Compound, Symmetry, System, Functional, Remark, Result
BaSr2Te3, C2/c, -, MACE-MPA-0 (machine-learned potential), -, shear modulus (Hill average) 20.71 GPa; Young's modulus (Hill average) 51.20 GPa; highest zone-centre vibration of the computed cell 130.7 cm⁻¹; Poisson's ratio (Hill average) 0.236; longitudinal speed of sound in a polycrystal 3.531 km/s; transverse speed of sound in a polycrystal 2.075 km/s
Sr2Ir3AgGa4, P-4m2, "neutral O at an interstitial site, 30-atom supercell", HSE06 hybrid DFT, -, density of states within about 0.4 eV of the Fermi level 0.352 states/eV per atom
Rb4Zn2PbSn, Amm2, "neutral Pb-on-Zn antisite, 32-atom cell", r2SCAN meta-GGA, "doubtful: the moment doesn't fit the electron count, so bands are partly filled on this k-mesh", net spin moment of the cell 1 μB; largest spin moment on one atom 0.197 μB
hexagonal TaB2, -, -, DFT-LDA, -, density of states within about 0.4 eV of the Fermi level 0.306 states/eV per atom
Mg2SnSiAs4 (100) surface, I-4, 15.0 Å thick film, MGGAC, -, ionization potential 5.34 eV
TaSe2, P-6m2, "Pd substituting for Ta (site 1 of 3), 1 in 16", HSE06+D3(BJ), "doubtful: the cells may differ in a second way, such as a distortion that only some of them made, so their differences needn't come from the stated change", substitution energy 1.61 eV
BaSi2, R-3m, "Ba-site La, substituted fraction x = 1/8", r2SCAN meta-GGA, doubtful, density of states within about 0.4 eV of the Fermi level 0.253 states/eV per atom
RhSn4, P4/nbm, -, DFT (PBEsol), -, formation energy -0.31 eV per atom
Sr2AlNbO6, Fm-3m, "Fe substituting for Al, 1 in 4", r2SCAN meta-GGA, -, lattice constant a 7.831 Å; mean distance from the doped site to its 6 nearest neighbours 1.969 Å; change in volume per atom 1.673 %
LaAgF4, P4/mmm, "(101) surface, 9.9 Å film", HSE06 hybrid DFT, -, calculated band gap 4.78 eV
Cs2Pt2NiSe4, Fmmm, -, DD-RSH-CAM, -, calculated widest gap near the Fermi level 2.538 eV; calculated gap between filled and empty levels 2.538 eV
CsRbMgFeH6, P3m1, -, AM05, -, formation energy -0.31 eV per atom